Computed values

r2SCAN+rVV10 run on hexagonal Zr3Te4 (space group P63/m), species: As finished: energy given off on taking up solid As = 1.67 eV per As atom, mass that the first step takes up as As = 6.4 %